Simulation summary

rhombohedral ZnSe (#160); HSE06; calculated VBM–CBM gap 2.46 eV; vs measured: ZnSe (phase not stated): band gap 2.8 eV (77 K)
SrHOI (P63mc), -3% biaxial strain in the (0001) plane, other dimensions held; N12-SX; calculated VBM–CBM gap 4.72 eV
Fe2Cu3 (I4/mmm); BLYP; calculated VBM–CBM gap 0.00 eV
monoclinic AuAlS<sub>2</sub> (#15), -1.5% biaxial strain parallel to (001); DD-r²SCANH; calculated VBM–CBM gap 1.76 eV
monoclinic Ga<sub>4</sub>TeSe<sub>3</sub> (#6); GW (G₀W₀@PBEsol); calculated VBM–CBM gap 1.02 eV
monoclinic BeCu<sub>2</sub>GeTe<sub>2</sub>Se<sub>2</sub> (#5); PBEsol+D3(BJ); calculated VBM–CBM gap 0.00 eV
hexagonal GaAs (#194), using the AlAs cell parameters; vdW-DF3-opt1; calculated VBM–CBM gap 0.00 eV; vs measured: unstrained GaAs (cubic, F-43m): band gap 1.35 eV
tetragonal Al<sub>2</sub>PBi (#122), under uniaxial strain of -1.5% in the [001] direction; HSE06; calculated VBM–CBM gap 1.37 eV
monoclinic BiTaO<sub>4</sub> (#8); HSE06; calculated VBM–CBM gap 4.24 eV; vs measured: BiTaO4 (phase not stated): band gap 2.7 eV
Hf3TaCN3 (Pm-3m), on the lattice of Hf3ZrCN3; HSE12s; calculated VBM–CBM gap 0.00 eV
rhombohedral Ga<sub>4</sub>SSe<sub>3</sub>Te<sub>2</sub> (#160); HSE06+D3(BJ); calculated VBM–CBM gap 0.00 eV
rhombohedral Y<sub>3</sub>C (#167), using the Y<sub>3</sub>O cell parameters; HSE06; calculated VBM–CBM gap 0.00 eV
orthorhombic AlNbO<sub>4</sub> (#65); LDA; calculated VBM–CBM gap 1.42 eV
rhombohedral PbB<sub>2</sub>SnO<sub>6</sub> (#148), under uniaxial strain of +3% in the [0001] direction; HSE06; calculated VBM–CBM gap 4.98 eV
tetragonal Sr<sub>3</sub>ZnN<sub>2</sub>O (#123); HSE06; calculated VBM–CBM gap 1.82 eV
tetragonal BaRh<sub>2</sub>GaAs (#107), -1% biaxial strain parallel to (100); HSE06; calculated VBM–CBM gap 0.00 eV
monoclinic Ag<sub>5</sub>Sn (#5), -1% biaxial strain parallel to (100); LDA; calculated VBM–CBM gap 0.00 eV
orthorhombic SrCaNb<sub>2</sub>B<sub>8</sub> (#71); HSE06; calculated VBM–CBM gap 0.00 eV
tetragonal Li<sub>2</sub>RaSiS<sub>4</sub> (#121); HSE06; calculated VBM–CBM gap 3.85 eV
hexagonal Li<sub>2</sub>Ca<sub>2</sub>SbBi (#187); HSE06; calculated VBM–CBM gap 0.87 eV
hexagonal AlB<sub>2</sub>N<sub>3</sub> (#186), -1% biaxial strain parallel to (0001); HSE06; calculated VBM–CBM gap 5.07 eV
InAl2P3 (P3m1); MVS; calculated VBM–CBM gap 1.82 eV
Nb3Ni2 (I4/mmm), on the lattice of Nb3Pd2; PBEsol; calculated VBM–CBM gap 0.00 eV
tetragonal K<sub>2</sub>CdGeSe<sub>4</sub> (#121); WC; calculated VBM–CBM gap 1.72 eV
tetragonal Zr<sub>4</sub>PdAu (#97); MS-B86bl; calculated VBM–CBM gap 0.00 eV
monoclinic BeCdSn<sub>2</sub>SbAs<sub>3</sub> (#8), -3.6% biaxial (001) strain at constant perpendicular cell length; HISS; calculated VBM–CBM gap 0.55 eV
1T-HfS<sub>2</sub>, at a pressure of 3 GPa; B3LYP; calculated VBM–CBM gap 2.05 eV; vs measured: HfS2 (P-3m1) at ambient pressure: band gap 1.96 eV (indirect)
rhombohedral Pb<sub>2</sub>Si<sub>3</sub> (#166), using the Sn<sub>2</sub>Si<sub>3</sub> cell parameters; HSE06; calculated VBM–CBM gap 0.00 eV
Si5GeSn4 (I-4m2), at 4 GPa; HSE06; calculated VBM–CBM gap 0.76 eV
Sc2Rh3In2 (R-3m); HSE06; calculated VBM–CBM gap 0.00 eV
Co2AlGe2 (P-3m1), -1% biaxial strain in the (0001) plane; HSEsol+SOC; calculated VBM–CBM gap 0.00 eV
SrN2 (I4/mmm); HSE06; calculated VBM–CBM gap 0.00 eV